* tetragonal Bi2 Sn1 Sr1 in I4/mmm, uniaxially strained by -0.8% along [110]: PET-OMAD-S (machine-learned potential) average volume per atom 30 Å³/atom
* monoclinic Co2 Ni1 Pd1 Pt2 in C2/m, under 6 GPa: GGA-PBE average volume per atom 13 Å³/atom
* trigonal Ge2 Si1 Sn1 in P3m1, +3% isotropic strain within the (0001) plane: GGA-PBE average volume per atom 27 Å³/atom
* tetragonal Ge1 Mg1 O2 in P4mm: rev-vdW-DF2 average volume per atom 16 Å³/atom